Rb2AgNbSe4 (space group Fddd) / r2SCAN+rVV10 / shear modulus 9 GPa / Young's modulus 23 GPa